First-principles data

Task: estimate the r2SCAN meta-GGA result for an O atom (bonded to 1 In, 1 Ga and 1 Zn; 3.90 Å from the defect) at interstitial H (charge -1; as H on metal; nearest metals In at 1.8 Å, Ga at 2.1 Å, Ga at 2.6 Å, Ga at 2.8 Å and Ga at 2.8 Å) in a-InGaZnO$_{4}$ obtained at a quenching rate of 3 K ps⁻¹ (remark: such values missed their lab check; a learned potential made the glass; usually not the lowest form at this charge; includes a lasting rearrangement of the glass).
Answer: NQCC C_Q for ¹⁷O 3.85 MHz and quadrupolar asymmetry parameter η$_{Q}$ 0.19